| Compound | System | Functional | Remark | Net Ni growth per cycle (300 °C) [atoms/nm²] | Net Ni growth per cycle (400 °C) [atoms/nm²] |
|---|---|---|---|---|---|
| three-step CpNiNO/O2/H2 thermal ALD process for Ni on a Ni(111) surface | doses: 10 Pa for 2 s then 100 Pa for 10 s then 100 Pa for 10 s, with 5 s purges | a mean-field microkinetic model on optB88-vdW//rev-vdW-DF2 (worse than guessing on published processes) | this model missed its lab check; the model has no sink for the precursor's carbon, so any that stays limits growth; self-limited growth | 3.9 | 4.2 |